First-principles data

With DFT-PBE, we obtain for the (001) surface of BaSi in Cmcm (6.1 Å film) a WF of 2.6 eV. Calculations on the (11-20) face of NiAs-type chromium antimonide in P63/mmc (4.0-Å-thick slab) with DFT-PBE yield a WF of 5.1 eV. Calculations on a Va(Pt)^{0} center in Pd2Pt in P-3m1 (Pd-rich case, periodic cell with 24 atoms) with r²SCAN+SOC (remark: doubtful: it includes the strain energy of another functional's geometry) yield a defect formation energy of 1.0 eV. Calculations on the (10-10) surface of 4H-SiC in P63mc (10.7 Å film, hydrogen-capped) with DFT-PBEsol yield a calculated energy gap of 2.5 eV. Experiment gives bulk SiC (4H, P63mc) a band gap of 3.26 eV (below 5 K). Calculations on the (110) face of mercury telluride in F-43m (4.6-Å-thick slab) with DFT-PBEsol yield a γ_surf of 0.2 J m-2. Calculations on a neutral Te vacancy in Sn2SSe2Te in P3m1 (24-atom cell) with PBE+D3(BJ) yield an average outward displacement of the defect's nearest neighbors of -0.020 Å and a maximum atomic displacement in the host lattice of 0.136 Å. Calculations on a Va(Sc)^{0} center (site 1 of 2) in InN4Sc2Y in I-4m2 ((001) biaxial strain ε = +2.25%, 32-atom cell, relative to the pure elements) with MACE-MPA-0 (machine-learned potential) yield a defect formation energy of 7.6 eV. With DFT-PBEsol, we obtain for the (110) surface of WMoSi4 in P4/mmm (9.0 Å film) a WF of 4.4 eV.